DFT results

tetragonal EuIr3P (space group P4/nmm) was studied in r2SCAN, where its E_f equals -0.69 eV/atom. Within r2SCAN, orthorhombic Mg2RhSe4 (space group Imma) is found to have a computed band gap Eg of 0.00 eV. Within r2SCAN, orthorhombic TaMoC (space group Pna21) (non-spin-polarized) is found to have a B0 of 296 GPa. Within r2SCANh, trigonal Li3TlO2 (space group P-3m1) is found to have a magnetic moment per atom of 0.00 μ_B/atom. Within HSE06, orthorhombic K2CuTaSe4 (space group Fddd) is found to have a computed Eg^dir of 2.62 eV. rhombohedral PbCO3 (lead(II) carbonate) (space group R3m) (gap: HSE06, wavelength: 589, thickness: 500) was studied in an independent-particle absorption spectrum (r2SCAN+rVV10, shifted to HSE06's gap) (remark: on HSE06's gap), where its α(589 nm) equals 0.00 per μm, its theoretical maximum solar cell efficiency for a film 500 nm thick equals 0.0 %, its n at 589 nm equals 2.06, its birefringence (λ = 589 nm) equals 0.261 and its Abbe number Vd equals 30.5. Measurements on PbCO3 (cerussite, Pnma) find a refractive index of 2.08 (at 589 nm, single value) and a size of the birefringence of 0.274 (single crystal, at 589 nm). Within HSE06, tetragonal Rb2HfF6 (rubidium hexafluorohafnate(IV)) (space group I4/m) is found to have a computed band gap Eg of 8.70 eV. FeS16 (space group P-4) was studied in PBE, where its magnetic moment per atom equals 0.00 μ_B/atom. RhBi3 (space group Pnma) was studied in PBE, where its crystallographic density Dx equals 10.78 g cm⁻³, its decomposition energy ΔEd (compound minus competing phases) equals 13 meV/atom, its E_coh equals 3.47 eV/atom and its density of states at the Fermi level equals 0.549 per eV per atom. Experiment gives RhBi3 (Pnma) a density of 11.34 g/cm³ (powder, 293 K, annealed at 250 C, immersion in CCl4). Within r2SCANh, trigonal Li7SiSb (space group P3m1) is found to have an E_f of -0.46 eV/atom. Within RPBE, rhombohedral KPbF3 (space group R3c) (compare: mixture) is found to have an electronic band gap from the Hammer–Hansen–Nørskov (RPBE) functional of 4.07 eV. Within r2SCAN, LiPbF3 (space group P63) is found to have a volume per atom of 12.7 Å³/atom. Within HSE06, triclinic Ag2Hg3S4 (space group P-1) is found to have a computed Eg^dir of 1.37 eV. rhombohedral Li2MgTi3O8 (space group R-3m) was studied in r2SCAN, where its crystallographic density Dx equals 3.49 g cm⁻³, its decomposition energy ΔEd (compound minus competing phases) equals 30 meV/atom and its E_coh equals 6.05 eV/atom. GdTiAsO6 (space group P312) was studied in r2SCAN+U (remark: the magnetic order is undecided), where its largest atomic magnetic moment equals 6.88 μB, its μ_0M_s equals 0.76 T and its magnetic energy difference ΔE = E_other − EFM (lowest-energy other order) equals 0.0 meV per magnetic atom. Within HSE06, trigonal K2Al2Sb2O7 (space group P-3m1) is found to have a computed band gap Eg of 4.45 eV.